DFT results

| Crystal | Symmetry | System | Method | Result |
|---|---|---|---|---|
| aluminum diboride (AlB2) | P6/mmm, No. 191 | biaxial ε_∥ = -4.5%, (0001) plane | r²SCAN | density of states within about 0.2 eV of the Fermi level 0.118 states/eV per atom; energy relative to the unstrained cell 78.95 meV/atom; mean in-plane stress, positive in tension -36.20 GPa |
| calcite-type vanadium borate | R-3c, No. 167 | FM state | optB86b-vdW | density of states within about 0.2 eV of the Fermi level 0.446 states/eV per atom; spin polarisation near the Fermi level 100 %; largest spin moment on one atom 1.917 μB |